Simulation summary

Q: What does r²SCAN+rVV10 give for the reaction SiHCl3(g) → SiCl3* + H* (dissociative adsorption) at two neighbouring rebonded atoms at a step's foot (bare Si and bare Si) on otherwise H-covered Si(001)-2×1 with rebonded SB steps (4.73 nm² cell)?
A: The interatomic distance of the newly created Si-Si bond in the reaction product is 2.32 Å and the interatomic distance of the newly created H-Si bond in the reaction product is 1.49 Å.